DFT results

rhombohedral BaMg₂Sb₂O₈ [R3̄, rhombohedral]; PET-OMat-S+D3(BJ) (machine-learned potential); elastic modulus C44: 40.90 GPa; Poisson's ratio νH in the Hill approximation: 0.215; vL (polycrystal): 4.550 km s⁻¹; polycrystalline shear wave velocity: 2.743 km s⁻¹; Debye characteristic temperature from elastic data: 372.5 K
tetragonal MnCo₃Ga₄ [P4/mmm, tetragonal]; PET-OMat-S (machine-learned potential); elastic modulus C44: 92.09 GPa; Poisson's ratio νH in the Hill approximation: 0.309; vL (polycrystal): 5.223 km s⁻¹; polycrystalline shear wave velocity: 2.745 km s⁻¹; Debye characteristic temperature from elastic data: 395.4 K
rhombohedral BaB₂GeO₆ [R3̄, rhombohedral]; PET-OMat-S (machine-learned potential); elastic modulus C44: 29.47 GPa; Poisson's ratio νH in the Hill approximation: 0.316; vL (polycrystal): 6.209 km s⁻¹; polycrystalline shear wave velocity: 3.223 km s⁻¹; Debye characteristic temperature from elastic data: 466.6 K
trigonal Th₂As₂Se [P3̄m1, trigonal]; SevenNet-0 (machine-learned potential); elastic modulus C44: 20.71 GPa; Poisson's ratio νH in the Hill approximation: 0.419; vL (polycrystal): 3.554 km s⁻¹; polycrystalline shear wave velocity: 1.328 km s⁻¹; Debye characteristic temperature from elastic data: 148.5 K
cubic nickel mononitride (NiN) [F4̄3m, cubic]; PBEsol; elastic modulus C44: 49.78 GPa; Poisson's ratio νH in the Hill approximation: 0.439; vL (polycrystal): 6.693 km s⁻¹; polycrystalline shear wave velocity: 2.211 km s⁻¹; Debye characteristic temperature from elastic data: 351.3 K
rhombohedral SrCaPt₃Zn [R3m, rhombohedral]; MACE-MPA-0 (machine-learned potential); elastic modulus C44: 25.27 GPa; Poisson's ratio νH in the Hill approximation: 0.321; vL (polycrystal): 3.632 km s⁻¹; polycrystalline shear wave velocity: 1.866 km s⁻¹; Debye characteristic temperature from elastic data: 230.3 K
tetragonal FeGa₂Se₄ [I4̄, tetragonal]; PET-OMat-S (machine-learned potential); elastic modulus C44: 28.00 GPa; Poisson's ratio νH in the Hill approximation: 0.266; vL (polycrystal): 3.605 km s⁻¹; polycrystalline shear wave velocity: 2.035 km s⁻¹; Debye characteristic temperature from elastic data: 230.6 K
tetragonal LaNaOSe [P4/nmm, tetragonal]; SevenNet-l3i5 (machine-learned potential); elastic modulus C44: 22.63 GPa; Poisson's ratio νH in the Hill approximation: 0.290; vL (polycrystal): 4.416 km s⁻¹; polycrystalline shear wave velocity: 2.403 km s⁻¹; Debye characteristic temperature from elastic data: 287.4 K
MgHgSi2Sb4 [I-4]; PET-MAD-S 1.6 (machine-learned potential); elastic modulus C44: 28.96 GPa; Poisson's ratio νH in the Hill approximation: 0.301; vL (polycrystal): 3.804 km s⁻¹; polycrystalline shear wave velocity: 2.028 km s⁻¹; Debye characteristic temperature from elastic data: 216.6 K
Zn2Hg2SSe3 [P3m1]; MACE-MPA-0 (machine-learned potential); elastic modulus C44: 14.60 GPa; Poisson's ratio νH in the Hill approximation: 0.340; vL (polycrystal): 3.367 km s⁻¹; polycrystalline shear wave velocity: 1.659 km s⁻¹; Debye characteristic temperature from elastic data: 186.6 K
tetragonal Mg₅InZn [P4/mmm, tetragonal]; SevenNet-0 (machine-learned potential); elastic modulus C44: 11.67 GPa; Poisson's ratio νH in the Hill approximation: 0.367; vL (polycrystal): 4.103 km s⁻¹; polycrystalline shear wave velocity: 1.882 km s⁻¹; Debye characteristic temperature from elastic data: 222.4 K
tetragonal Cu₂CaGeSe₄ [I4̄2m, tetragonal]; PET-MAD-S 1.6 (machine-learned potential); elastic modulus C44: 17.16 GPa; Poisson's ratio νH in the Hill approximation: 0.383; vL (polycrystal): 3.820 km s⁻¹; polycrystalline shear wave velocity: 1.665 km s⁻¹; Debye characteristic temperature from elastic data: 194.2 K
LiAgGa2Te4 [I-42m]; PET-OMAD-S+D3(BJ) (machine-learned potential); elastic modulus C44: 15.43 GPa; Poisson's ratio νH in the Hill approximation: 0.349; vL (polycrystal): 3.269 km s⁻¹; polycrystalline shear wave velocity: 1.576 km s⁻¹; Debye characteristic temperature from elastic data: 173.5 K
trigonal In₂GaNSb₂ [P3m1, trigonal]; MACE-MPA-0 (machine-learned potential); elastic modulus C44: 14.74 GPa; Poisson's ratio νH in the Hill approximation: 0.379; vL (polycrystal): 3.523 km s⁻¹; polycrystalline shear wave velocity: 1.553 km s⁻¹; Debye characteristic temperature from elastic data: 174.6 K
tetragonal VNi₆In [P4/mmm, tetragonal]; PET-OMat-S (machine-learned potential); elastic modulus C44: 99.19 GPa; Poisson's ratio νH in the Hill approximation: 0.301; vL (polycrystal): 5.683 km s⁻¹; polycrystalline shear wave velocity: 3.034 km s⁻¹; Debye characteristic temperature from elastic data: 440.3 K
tetragonal ordered Hf₀.₅Zr₀.₅IrAs [P4̄m2, tetragonal]; PET-OMat-S (machine-learned potential); elastic modulus C44: 69.46 GPa; Poisson's ratio νH in the Hill approximation: 0.344; vL (polycrystal): 4.630 km s⁻¹; polycrystalline shear wave velocity: 2.256 km s⁻¹; Debye characteristic temperature from elastic data: 281.0 K
tetragonal TaWPd₂ [P4mm, tetragonal]; PET-MAD-S 1.6 (machine-learned potential) (remark: doubtful: the cell is unstable against strain in DFT); elastic modulus C44: 90.00 GPa; Poisson's ratio νH in the Hill approximation: 0.385
rhombohedral CaLaSbTe [R3m, rhombohedral]; PET-OMAD-S (machine-learned potential); elastic modulus C44: 31.16 GPa; Poisson's ratio νH in the Hill approximation: 0.309; vL (polycrystal): 3.458 km s⁻¹; polycrystalline shear wave velocity: 1.818 km s⁻¹; Debye characteristic temperature from elastic data: 188.8 K
NaAlSe2 [P-3m1]; PET-OMat-S (machine-learned potential); elastic modulus C44: 19.25 GPa; Poisson's ratio νH in the Hill approximation: 0.259; vL (polycrystal): 4.547 km s⁻¹; polycrystalline shear wave velocity: 2.593 km s⁻¹; Debye characteristic temperature from elastic data: 308.0 K
Cd4MgSe2Te3 [R3m]; PET-MAD-S 1.6+D3(BJ) (machine-learned potential); elastic modulus C44: 11.65 GPa; Poisson's ratio νH in the Hill approximation: 0.357; vL (polycrystal): 3.359 km s⁻¹; polycrystalline shear wave velocity: 1.584 km s⁻¹; Debye characteristic temperature from elastic data: 167.8 K
tetragonal In₂GaAsSb₂ [P4̄m2, tetragonal]; PBEsol; elastic modulus C44: 31.52 GPa; Poisson's ratio νH in the Hill approximation: 0.287; HV (empirical estimate): 3.686 GPa; vL (polycrystal): 3.814 km s⁻¹; polycrystalline shear wave velocity: 2.083 km s⁻¹; Debye characteristic temperature from elastic data: 221.6 K
hexagonal ordered Sn₀.₅Ge₀.₂₅Si₀.₂₅ [P6̄m2, hexagonal]; SevenNet-l3i5 (machine-learned potential); elastic modulus C44: 16.03 GPa; Poisson's ratio νH in the Hill approximation: 0.338; HV (empirical estimate): 2.891 GPa; vL (polycrystal): 3.987 km s⁻¹; polycrystalline shear wave velocity: 1.972 km s⁻¹; Debye characteristic temperature from elastic data: 215.8 K
TiSi2S6 [P-31m]; MACE-MPA-0 (machine-learned potential); elastic modulus C44: 40.76 GPa; Poisson's ratio νH in the Hill approximation: 0.305; vL (polycrystal): 6.661 km s⁻¹; polycrystalline shear wave velocity: 3.530 km s⁻¹; Debye characteristic temperature from elastic data: 451.9 K
trigonal Ta₃Zr₃CN₂ [P3m1, trigonal]; PET-OMAD-S (machine-learned potential); elastic modulus C44: 71.34 GPa; Poisson's ratio νH in the Hill approximation: 0.307; vL (polycrystal): 5.272 km s⁻¹; polycrystalline shear wave velocity: 2.780 km s⁻¹; Debye characteristic temperature from elastic data: 379.3 K
Ti5HfSb2 [P-4m2]; PBEsol; elastic modulus C44: 12.75 GPa; Poisson's ratio νH in the Hill approximation: 0.393; vL (polycrystal): 4.639 km s⁻¹; polycrystalline shear wave velocity: 1.949 km s⁻¹; Debye characteristic temperature from elastic data: 251.7 K
tetragonal Rb₂AsOF₅ [I4mm, tetragonal]; SevenNet-l3i5 (machine-learned potential); elastic modulus C44: 6.61 GPa; Poisson's ratio νH in the Hill approximation: 0.301; vL (polycrystal): 2.553 km s⁻¹; polycrystalline shear wave velocity: 1.362 km s⁻¹; Debye characteristic temperature from elastic data: 169.7 K
trigonal NaScS₂ [P3̄m1, trigonal]; PET-OMat-S+D3(BJ) (machine-learned potential); elastic modulus C44: 28.10 GPa; Poisson's ratio νH in the Hill approximation: 0.244; vL (polycrystal): 6.102 km s⁻¹; polycrystalline shear wave velocity: 3.553 km s⁻¹; Debye characteristic temperature from elastic data: 434.6 K
Sr2Pd3In [R-3m]; MACE-MPA-0 (machine-learned potential); elastic modulus C44: 18.09 GPa; Poisson's ratio νH in the Hill approximation: 0.316; vL (polycrystal): 3.477 km s⁻¹; polycrystalline shear wave velocity: 1.803 km s⁻¹; Debye characteristic temperature from elastic data: 212.7 K
hexagonal YRh₂Zn₃ [P6/mmm, hexagonal]; SevenNet-l3i5 (machine-learned potential); elastic modulus C44: 51.72 GPa; Poisson's ratio νH in the Hill approximation: 0.375; vL (polycrystal): 4.665 km s⁻¹; polycrystalline shear wave velocity: 2.087 km s⁻¹; Debye characteristic temperature from elastic data: 271.2 K
trigonal LiNaGeF₆ [P312, trigonal]; PET-MAD-S 1.6 (machine-learned potential); elastic modulus C44: 22.79 GPa; Poisson's ratio νH in the Hill approximation: 0.254; vL (polycrystal): 4.550 km s⁻¹; polycrystalline shear wave velocity: 2.615 km s⁻¹; Debye characteristic temperature from elastic data: 379.6 K
rhombohedral PdHgF₆ [R3̄, rhombohedral]; PET-OMat-S (machine-learned potential); elastic modulus C44: 19.54 GPa; Poisson's ratio νH in the Hill approximation: 0.299; vL (polycrystal): 2.504 km s⁻¹; polycrystalline shear wave velocity: 1.341 km s⁻¹; Debye characteristic temperature from elastic data: 180.7 K
tetragonal ordered Hf₁.₅Ti₀.₅Pd [P4mm, tetragonal]; PET-OMat-S (machine-learned potential); elastic modulus C44: 63.77 GPa; Poisson's ratio νH in the Hill approximation: 0.340; vL (polycrystal): 4.057 km s⁻¹; polycrystalline shear wave velocity: 2.000 km s⁻¹; Debye characteristic temperature from elastic data: 251.8 K